Computed values

Within ωB97M-V/SMD//B3LYP-D4, the reaction of the F⁻ anion with Sn(OH)3–OSn(OH)3 (model compound for SnO2) that cleaves the Sn–O linkage in water (6 added explicit waters, c(etchant) = 1 mol/L, via initial addition of the new group to the metal) (remark: this method missed its lab check; the change with temperature is unreliable; rough, as its top isn't a saddle; the metal has fewer neighbors than in many solids, so may react far more easily than its film; the metal may hold too few waters; ωB97M-V's barriers on metals are below measured ones; forms with a further bridge, which can be much lower, were left out) is found to have a Gibbs energy barrier at 80 °C (largest rise from the reactants or any minimum reached first) of 45.5 kJ/mol and a log10 of the Eyring rate per bond in s⁻¹ (80 °C, 1 mol/L of etchant) of 6.1.
the gas-phase dissociative electron attachment e⁻ + GaH(NMe2)2 → Ga(NMe2)2 + H⁻ was studied in CCSD(T)//ωB97X-D3(BJ) (remark: not checked against measurements), where its thermochemical threshold energy at 0 K equals 2.80 eV.
Within r2SCAN+rVV10//rev-vdW-DF2, the reaction Ni(EtCp)2* → Ni(EtCp)* + (EtCp)* on Al/Ni-terminated NiAl(110) precovered with 21.9 Ni per nm² (slab cell with a surface area of 1.64 nm²) (remark: the same calculation in rev-vdW-DF2 missed its lab check on clean surfaces' barriers; may include the slab's own magnetism; the program warned about an electronic state; the path may rise further; only an estimate, as no saddle converged) is found to have an activation barrier from the adsorbed reactant of 0.87 eV and an energy of the transition state relative to the gas-phase reactant of -1.31 eV.
Within r2SCAN+rVV10, the reaction Ti-O + HCl → Ti-Cl + H-O of one molecule with one Ti-O bond in amorphous SrTiO3 (at one 1.83 Å bond picked as typical, with the attacked Ti bonded to 5 O, and the leaving O to 2 Ti and 2 Sr at angles of 90°, 94° and 129° to the bond, in the product) (remark: a learned potential made the glass; other bonds change too; the molecule falls apart with no barrier; the attacked bond doesn't fully break) is found to have a distance from the attacked Ti to the leaving O of 2.11 Å, a distance from the attacked Ti to the molecule's Cl of 2.53 Å, a distance from the molecule's Cl to the transferred H of 3.71 Å and a distance from the leaving O to the transferred H of 1.04 Å.
Within HSE06, a complex of an oxygen self-interstitial and indium incorporated on the gallium sublattice (O(i)–In(Ga)) in monoclinic Ga2O3 (charge -1, spin 1/2, on the Ga site with 6 O at a mean 2.00 Å, about C1 symmetry, nucleus: Ga with 6 O at 1.85 to 2.10 Å, 3.36 Å from the atom with the most spin) (remark: this charge is never the stable one; the isotropic part lacks core polarization) is found to have a principal ⁶⁹Ga hyperfine value (smallest in size) of -25.8 MHz, a principal ⁶⁹Ga hyperfine value (middle in size) of -27.1 MHz and a principal ⁶⁹Ga hyperfine value (largest in size) of -27.5 MHz.
A Si atom (bonded to 4 Cl, and to O of the surface) of intact adsorbed SiCl4 on hydroxylated monoclinic HfO2 (001) facet with 7.6 μ-OH groups per nm² (coverage = 0.95/nm2) was studied in r2SCAN+rVV10, where its shortest bond length Si-Cl equals 2.06 Å, its longest bond length Si-Cl equals 2.35 Å, its bond length Si-O (to the surface) equals 1.64 Å and its height above the adsorbate-free surface's top heavy atom equals 1.5 Å.
Within r2SCAN+rVV10, Ga adatom on free-standing O-doped 1H-MoSe2 monolayer (one upper-face Se replaced by O) (adatom arriving from the upper side, at its relaxed position, 81-atom periodic layer) (remark: the spin state depends on the k-mesh) is found to have a highest filled level relative to the vacuum (on the atom's side) of -4.06 eV and a lowest empty level relative to the vacuum (on the atom's side) of -3.96 eV.
Within harmonic transition-state theory on rev-vdW-DF2, the reaction HfCpNCl2* → HfCpCl2* + N* on Hf/N-terminated HfN(100) (remark: this method missed its lab check on barriers; the saddle has no imaginary mode on a rigid slab) is found to have a log10 of the forward rate constant in s⁻¹ (200 °C) of -8.5, a log10 of the forward rate constant in s⁻¹ (300 °C) of -4.8, a log10 of the forward rate constant in s⁻¹ (400 °C) of -2.3 and a log10 of the backward rate constant in s⁻¹ (300 °C, per site at unit coverages) of 10.8.